Computed values

Eu2O2S (P-3m1) was studied in PBEsol+SOC, where its magnetization M equals 2.38 μB per atom.
TiTaO4 (P2/c) was studied in r2SCAN+D3(BJ)-ATM, where its magnetization M equals 0.17 μB per atom.
PbFCl-type gadolinium oxychloride(100) surface (9.7 Å film) was studied in r²SCAN, where its magnetization M equals 2.33 μB per atom.
Within r²SCAN, V2CrB6(10-10) surface (P6/mmm) (17.8 Å film) (remark: doubtful) is found to have a magnetization M of 0.11 μB per atom.
Within BEEF-vdW, Fe2Co2Ni (I4mm) is found to have a magnetization M of 1.82 μB per atom.
Within PBEsol, Mn2FeCo(11-20) surface (R3m) (3.6 Å film) (remark: doubtful: the cells may be in different spin or electronic states, so their differences needn't come from the stated change) is found to have a magnetization M of 1.75 μB per atom.
Within PBEsol, HfTiMnRh(110) surface (P4mm) (4.4 Å film) is found to have a magnetization M of 0.36 μB per atom.
Nb5Mo4Fe (P4/mmm) was studied in r²SCAN, where its magnetization M equals 0.08 μB per atom.
L12 Ni3Fe was studied in LDA, where its magnetization M equals 1.16 μB per atom. As measured, it has a saturation moment per atom of 1.2 μB (Cu3Au type, ordered, approximate).
Within PBEsol, a thin (010)-oriented layer of Ca2VO4 (about 14 Å thick (on the ordered crystal's own axes), with Sr for the outermost Ca) is found to have a magnetization M of 0.14 μB per atom.
Within MS-PBEl, the (010) surface of CrPt5 (Cmmm) (17.5 Å film) is found to have a magnetization M of 0.47 μB per atom.
U2Co2Sn(100) surface (P4/mbm) (7.2 Å film) was studied in r²SCAN (remark: doubtful), where its magnetization M equals 0.72 μB per atom.
Within PBEsol, a thin (100)-oriented layer of SrScHfPt2 (about 9 Å thick, with Ni for the outermost Pt) is found to have a magnetization M of 0.04 μB per atom.
BaAuNiF6 (C2) was studied in B3LYP, where its magnetization M equals 0.11 μB per atom.
OsAlO4 (P21/c) was studied in HSE06, where its magnetization M equals 0.17 μB per atom.
Within r2SCAN+rVV10, elpasolite Rb2NaNiF6 (remark: doubtful: the run may have ended in a false, metastable or unconverged electronic or spin state) is found to have a magnetization M of 0.30 μB per atom.
TiFe2Co5(100) surface (I4/mmm) (7.7 Å film) was studied in PBEsol (remark: doubtful), where its magnetization M equals 1.43 μB per atom.
Within PBEsol, Cs2SrMnBr6 (P-3m1) is found to have a magnetization M of 0.50 μB per atom.
Within HSE06, a thin (101)-oriented layer of FeAu4 (about 8 Å thick ({551} on the underlying cubic axes), with Cu for the outermost Au) is found to have a magnetization M of 0.68 μB per atom.
MnCuGa(11-20) surface (P-6m2) (6.1 Å film) was studied in PBEsol, where its magnetization M equals 1.13 μB per atom.
MnZrS3 (P21/m) was studied in HSE03, where its magnetization M equals 1.00 μB per atom.
Within WC, the (101) surface of TiAu2 (I4/mmm) (15.8 Å film) is found to have a magnetization M of 0.11 μB per atom.
Within HSE06, CsVSSe2 (P-1) is found to have a magnetization M of 0.20 μB per atom.
Fe3Al2(010) surface (Fdd2) (9.2 Å film) was studied in HISS, where its magnetization M equals 1.58 μB per atom.